Simulation summary

## cubic cobalt disilicide (Fm-3m), fluorite-type structure, under a constant hydrostatic tension of 2 GPa, in tension along [100], other stresses relaxed, stress and strain counted from the hydrostatic state
r²SCAN results
remark: run without spin, though a magnetic state lies lower at the highest stress; past the first instability in r2SCAN
interatomic distance for the most elongated Si–Si neighbor pair under 30% tensile strain: 3.465 Å
interatomic distance for the most elongated Si–Si neighbor pair under 32.5% tensile strain: 3.532 Å
interatomic distance for the most elongated Si–Si neighbor pair under 35% tensile strain: 3.599 Å
interatomic distance for the most elongated Si–Si neighbor pair under 37.5% tensile strain: 3.665 Å
interatomic distance for the most elongated Si–Si neighbor pair under 40% tensile strain: 3.732 Å
interatomic distance for the most elongated Si–Si neighbor pair under 42.5% tensile strain: 3.798 Å

## cubic silicon (Fd-3m), in tension along [210], other stresses relaxed
r²SCAN results
interatomic distance for the most elongated Si–Si neighbor pair under 0% tensile strain: 2.356 Å
interatomic distance for the most elongated Si–Si neighbor pair under 1% tensile strain: 2.363 Å
interatomic distance for the most elongated Si–Si neighbor pair under 2.5% tensile strain: 2.375 Å
interatomic distance for the most elongated Si–Si neighbor pair under 5% tensile strain: 2.396 Å
interatomic distance for the most elongated Si–Si neighbor pair under 7.5% tensile strain: 2.420 Å
interatomic distance for the most elongated Si–Si neighbor pair under 10% tensile strain: 2.446 Å